Calculated properties

According to PBEsol, a two-dimensional (2D) nanosheet of GeSb$_2$Se$_4$ (remark: doubtful) has a VBM depth below vacuum of 4.82 eV. At the PET-OMat-S (machine-learned potential) level, SnGeTe$_2$ (space group No. 6) (+2% isotropic strain within the (001) plane) shows a V/N of 32.5 Å^3/atom.